CoSi₂ on a Si(001) substrate, with segregated Ti / r²SCAN with HSE06 band edges (remark: this method failed its lab check) / n-type Schottky barrier: 0.57 eV / p-type Schottky barrier: 0.55 eV
YAg on α-Ga2O3(0001) / r²SCAN with HSE06 band edges (remark: this method failed its lab check) / n-type Schottky barrier: -0.20 eV / p-type Schottky barrier: 4.82 eV
Ti₃SiC₂ on a 6H-SiC(0001̄) substrate / r²SCAN with HSE06 band edges (remark: this method failed its lab check) / n-type Schottky barrier: 0.24 eV / p-type Schottky barrier: 2.67 eV [experiment: Ti3SiC2 on SiC (4H): Schottky barrier for holes = 0.46 eV (Al-implanted p-type, 1e20 cm-3, annealed ohmic contact, thermionic field emission analysis, contact resistivity vs temperature)]
PdIn on an InAs(001) substrate / r²SCAN with HSE06 band edges (remark: this method failed a lab check: a barrier's change between two contacts on one III–V crystal; this method failed a lab check: a barrier's change between two nitrides or other such compounds on Si or Ge) / n-type Schottky barrier: -0.30 eV / p-type Schottky barrier: 0.55 eV